Simulation summary

We ran HISS on a (0001)-oriented AlGa8Pd6 surface in R-3, No. 148 (10.3 Å slab) and found that its calculated band gap is 0.00 eV. When a (11-20)-oriented ordered In0.5Al0.5As surface in P3m1, No. 156 (4.1 Å slab) is calculated with HSE06, the calculated band gap is 2.59 eV. We ran HSE06 on a (0 1 0)-oriented Cd2BeMgTe4 surface in Cm, No. 8 (11.0 Å slab) and found that its calculated band gap is 2.60 eV. When In4Al2AsSb5 in C2 is calculated with HLE17, the calculated band gap is 0.20 eV.